r2SCAN+rVV10 run on melt-quenched amorphous Sn0.78Zn0.15Ga0.07O1.815 (remark: a learned potential made the glass) finished: high-frequency relative permittivity (ε∞) = 4.24, static dielectric constant ε0 = 14.5